Calculations on the reaction Hf(NMe2)4 → C8H23HfN4* + H* (by C-H scission; Hf(NMe2)4 = tetrakis(dimethylamido)hafnium) at a full inhibitor layer of butylphosphonic acid (bound by BuPO3H2 → PC4H10O3* + ½ H2; 5.4 per nm²) on clean tungsten (110) surface (1.48 nm² cell) with r2SCAN+rVV10 (remark: not checked against measurements; a structure isn't fully relaxed; from a constrained structure, not a true saddle) yield a TS energy relative to separated reactants of 7.52 eV, an activation barrier from the adsorbed state of 8.22 eV and a ΔE_TS, inhibited minus uninhibited surface, each at its best site of 11.14 eV.

With HSE06-D3(BJ)//r2SCAN+rVV10, we obtain for the reaction WF6 → WF5* + F* at a full inhibitor layer of (dimethylamino)trimethylsilane (bound by SiMe3(NMe2) + H* → SiC3H9* + C2H7N; 2.8 per nm²) on amorphous SiO2 with 4.1 OH per nm² (1.45 nm² cell) (remark: not checked against measurements; from a constrained structure, not a true saddle; includes a rearrangement of the surface; one patch of a glass that a learned potential made; the slab has a lower form) a TS energy relative to separated reactants of 0.76 eV, an activation barrier from the adsorbed state of 1.15 eV and a ΔE_TS, inhibited minus uninhibited surface, each at its best site of 0.33 eV.

Calculations on the reaction Ru(PhEt)(Et-chd) → Ru(PhEt)* + Et-chd* (Ru(PhEt)(Et-chd) = (1-ethyl-1,4-cyclohexadiene)(ethylbenzene)ruthenium) at a full inhibitor layer of trimethoxy(propyl)silane (bound by Si(nPr)(OMe)3 → SiC5H13O2* + CH3O*; 1.7 per nm²), less one molecule per cell, on pristine TiN(100) (1.78 nm² cell) with rev-vdW-DF2//r2SCAN+rVV10 (remark: not checked against measurements; from a constrained structure, not a true saddle; the top may be a constrained point on the way into the layer) yield a TS energy relative to separated reactants of 0.26 eV and a ΔE_TS, inhibited minus uninhibited surface, each at its best site of -0.13 eV.

With optB88-vdW//r2SCAN+rVV10, we obtain for the reaction [C5HF6O2]* + Ru(EtCp)2 → EtCp* + [C5HF6O2]Ru(EtCp) (Ru(EtCp)2 = bis(ethylcyclopentadienyl)ruthenium) at a full inhibitor layer of hexafluoroacetylacetone (enol) (bound by Hhfac + NH2* → C5HO2F6* + NH3; 1.7 per nm²), less one molecule per cell, on a-Si3N4 with an areal density of 4.3 per nm² for NH2 and 4.3 per nm² for NH (1.16 nm² cell) (remark: not checked against measurements; from a constrained structure, not a true saddle; its edge-sharing tetrahedra may be unusually reactive; one patch of a glass that a learned potential made; the slab has a lower form) a TS energy relative to separated reactants of 4.24 eV and an activation barrier from the adsorbed state of 5.72 eV.

Calculations on the reaction [C6H6N]* + Hf(NMe2)4 → NMe2* + [C6H6N]Hf(NMe2)3 (Hf(NMe2)4 = tetrakis(dimethylamido)hafnium) at a full inhibitor layer of aniline (bound by aniline + OH* → C6H6N* + H2O; 3.6 per nm²), less one molecule per cell, on wurtzite CoO(0001) with 5.7 bridging OH per nm² (a model of native cobalt oxide) (1.40 nm² cell) with optB88-vdW//r2SCAN+rVV10 (remark: not checked against measurements; a higher saddle may lie on the way; from a constrained structure, not a true saddle; the products lie above the transition state; the top may be a constrained point on the way into the layer; this method nearly closes the oxide's gap) yield a TS energy relative to separated reactants of -0.61 eV.

Calculations on the reaction [C6H5N]H* + HfCl4 → [C6H5N]HfCl3* + HCl at a full inhibitor layer of aniline (bound by aniline + OH* → C6H6N* + H2O; 4.5 per nm²), less one molecule per cell, on amorphous Al2O3 with 7.2 OH/nm² (1.11 nm² cell) with optB88-vdW//r2SCAN+rVV10 (remark: not checked against measurements; one patch of a glass that a learned potential made; the slab has a lower form) yield a TS energy relative to separated reactants of 0.32 eV, an activation barrier from the adsorbed state of 1.68 eV, a reaction energy from the separated reactants to the adsorbed products of 0.00 eV and an overall reaction energy, separated reactants to separated products of -0.39 eV.

With r2SCAN+rVV10, we obtain for the reaction MoO2Cl2 → MoO2Cl* + Cl* at a full inhibitor layer of (dimethylamino)trimethylsilane (bound by SiMe3(NMe2) + H* → SiC3H9* + C2H7N; 2.5 per nm²) on amorphous HfO2 with 6.7 OH per nm² (1.19 nm² cell) (remark: not checked against measurements; one patch of a glass that a learned potential made) a TS energy relative to separated reactants of 0.03 eV, an activation barrier from the adsorbed state of 1.22 eV and a ΔE_TS, inhibited minus uninhibited surface, each at its best site of 1.76 eV.

With rev-vdW-DF2//r2SCAN+rVV10, we obtain for the reaction [C6H6N]* + Ru(tmm)(CO)3 → [C6H6N]Ru(tmm)(CO)2* + CO (Ru(tmm)(CO)3 = tricarbonyl(trimethylenemethane)ruthenium) at a full inhibitor layer of aniline (bound by aniline + OH* → C6H6N* + H2O; 3.8 per nm²) on disordered RuO2 layer on Ru(0001), with 3.8 OH per nm² (a model of ruthenium's native oxide) (1.57 nm² cell) (remark: not checked against measurements; from a constrained structure, not a true saddle; its electronic state is in doubt; one patch of a glass that a learned potential made) a TS energy relative to separated reactants of 3.29 eV and an activation barrier from the adsorbed state of 3.69 eV.

Calculations on the reaction Si-O + HF → Si-F + H-O of one molecule with one Si-O bond in OSG (SiCOH) with one methyl group per three Si atoms (modeled as Si30C10O55H30) (at one 1.63 Å bond picked for a low transition state, with the attacked Si bonded to 4 O, and the leaving O to 2 Si at an angle of 127° to the bond) with r2SCAN on r2SCAN+rVV10 geometries (remark: barely checked against measurements; the glass is a bond-switching model; probably about 0.2 eV too low, to judge by coupled cluster on molecules) yield a reaction barrier measured from the free molecule and the empty glass of 0.71 eV and a barrier height from the molecule's lowest-energy configuration adjacent to the bond of 1.16 eV.

With r2SCAN on r2SCAN+rVV10 geometries, we obtain for the reaction Si-O + HF → Si-F + H-O of one molecule with one Si-O bond in non-crystalline MgSiO3 (at one 1.7 Å bond picked as typical, with the attacked Si bonded to 4 O, and the leaving O to 2 Si and 1 Mg at angles of 110° and 111° to the bond) (remark: barely checked against measurements; a learned potential made the glass; other bonds change too; probably about 0.2 eV too low, to judge by coupled cluster on molecules; the search is unsure in glasses with a metal) a reaction barrier measured from the free molecule and the empty glass of 1.61 eV and a barrier height from the molecule's lowest-energy configuration adjacent to the bond of 0.21 eV.

With r2SCAN+rVV10, we obtain for the reaction Si-O + HF → Si-F + H-O of one molecule with one Si-O bond in amorphous fluorinated silicon oxide (SiOF) with 7 at.% fluorine (simulation cell Si36F8O68) (at one 1.63 Å bond picked for a low product, with the attacked Si bonded to 4 O, and the leaving O to 2 Si at an angle of 123° to the bond) (remark: barely checked against measurements; the glass is a bond-switching model; probably about 0.2 eV too low, to judge by coupled cluster on molecules) a reaction barrier measured from the free molecule and the empty glass of 0.73 eV and a barrier height from the molecule's lowest-energy configuration adjacent to the bond of 1.18 eV.

Calculations on the reaction HfCp(NMe2)3 → Hf(C5H5)(NMe2)2* + NMe2* (HfCp(NMe2)3 = (cyclopentadienyl)tris(dimethylamido)hafnium) on 1 ML H(fcc)/Ru(0001) (1.01 nm² cell) with rev-vdW-DF2//r2SCAN+rVV10 (remark: r2SCAN+rVV10 missed its lab check on barriers; a lower path may exist; crowded by its periodic images) yield a TS energy relative to separated reactants of 1.21 eV.

Calculations on the reaction O-H* + Ti(NMe2)4 → O-Ti(NMe2)3* + HNMe2 (Ti(NMe2)4 = tetrakis(dimethylamido)titanium) at a full inhibitor layer of butanethiol (bound by BuSH + OH* → C4H9S* + H2O; 2.7 per nm²) on amorphous TiO2 with 4.1 OH/nm² (1.46 nm² cell) with r2SCAN+rVV10 (remark: not checked against measurements; a lower path may exist; a surface atom is drawn up, over an unknown barrier; from a constrained structure, not a true saddle; one patch of a glass that a learned potential made; the top may be a constrained point on the way into the layer) yield a TS energy relative to separated reactants of -0.51 eV.

Calculations on the reaction MoCp2H2 → C10H11Mo* + H* (by C-H scission; MoCp2H2 = bis(cyclopentadienyl)dihydridomolybdenum) on clean molybdenum (110) surface (1.12 nm² cell) with rev-vdW-DF2//r2SCAN+rVV10 (remark: r2SCAN+rVV10 missed its lab check on barriers) yield a TS energy relative to separated reactants of -2.76 eV.

Calculations on the reaction RuO4 → RuO3* + O* at a full inhibitor layer of 3-hexyne (bound by hexyne → C6H9* + ½ H2; 2.7 per nm²) on clean copper (111) surface (1.48 nm² cell) with rev-vdW-DF2//r2SCAN+rVV10 (remark: not checked against measurements; the inhibitors move aside, over an unknown barrier) yield a TS energy relative to separated reactants of -1.97 eV, an activation barrier from the adsorbed state of 0.56 eV, a ΔE_TS, inhibited minus uninhibited surface, each at its best site of -0.17 eV and a reaction energy from the separated reactants to the adsorbed products of -2.19 eV.

With PBE0-D3(BJ) on r2SCAN+rVV10 geometries, we obtain for the reaction Si-O + H2 → Si-H + H-O of one molecule with one Si-O bond in organosilicate glass (SiCOH) with one methyl group to each Si (modelled as Si22C22O33H66) (at one 1.64 Å bond picked as typical, with the attacked Si bonded to 2 O and 2 C, and the leaving O to 2 Si at an angle of 149° to the bond) (remark: barely checked against measurements; the glass is a bond-switching model; probably about 0.2 eV too low, to judge by coupled cluster on molecules) a reaction barrier measured from the free molecule and the empty glass of 2.70 eV and a barrier height from the molecule's lowest-energy configuration adjacent to the bond of 2.70 eV.